First-principles data

* MgLa2SnO6 (R-3): B3LYP min. optical phonon freq. at Γ (imag. as negative) -29.42 cm^-1
* strontium dialuminate (C2/c, #15), biaxial ε_∥ = +1%, (001) plane: r2SCAN meta-GGA min. optical phonon freq. at Γ (imag. as negative) 101.1 cm^-1, direction-averaged optical dielectric constant 2.652, isotropically averaged refractive index n(λ → ∞) 1.629 [measured: unstrained SrAl4O7 (C2/c): refractive index 1.614 (at 589 nm, least principal value)]
* In₂Ga₂As₃Sb (P3m1, #156), at p = 1.5 GPa: SevenNet-0 (machine-learned potential) min. optical phonon freq. at Γ (imag. as negative) 27.50 cm^-1
* L12 titanium trialuminide, biaxial ε_∥ = +1%, (001) plane: HSE03 min. optical phonon freq. at Γ (imag. as negative) 255.3 cm^-1